jeppeite (potassium hexatitanate); r2SCAN; bulk modulus B0 128 GPa
Ba2TiO4 in I4/mmm; HSE06; calculated electronic band gap 3.32 eV
Sc4As3Te in Cmmm; r²SCAN+rVV10; E_f -1.56 eV/atom
orthorhombic nickel palladium telluride (NiPdTe) in No. 62, (110) slab, no spin; PBEsol; surface energy γ 0.85 J/m²
cubic intermetallic Ta3In in No. 223; r2SCAN; volume 18.6 Å³/atom
(11-1) monoclinic intermetallic Pd7In5 surface in No. 12; r2SCAN; surface energy γ 1.02 J/m²
orthorhombic intermetallic Er6InGa2 in No. 71; r2SCAN (remark: 4f levels left out); calculated electronic band gap 0.00 eV
monoclinic Li3Mg2SbO6 in No. 12; derived from HSE06, and from the study of self-trapping (r²SCAN+rVV10, with the carrier's self-interaction removed), with any spin-orbit correction; calculated Eg (incl. any SOC shift) − STH level depth 3.39 eV
orthorhombic germanium(II) selenide, neutral vacancy on the Ge sublattice, Ge-rich; r²SCAN+rVV10; formation energy E_f 1.35 eV
Ba3SiO5 in I4/mcm; the study of doping limits (r²SCAN, against HSE06's band edges); upper limit of the Fermi level under n-type doping, measured down from the CBM 0.72 eV; p-type doping limit above the VBM 0.56 eV
cubic hafnium germanide (Hf3Ge) in No. 221; r2SCAN; bulk modulus B0 122 GPa
rhombohedral zinc orthosilicate in No. 148, temperature: 300; PET-OMAD, anharmonic (SCPH), static frequency at 300 K, on a structure that the potential relaxed and DFT didn't; lowest static optical phonon frequency at Γ (SCPH, ML potential, 300 K) 69 cm-1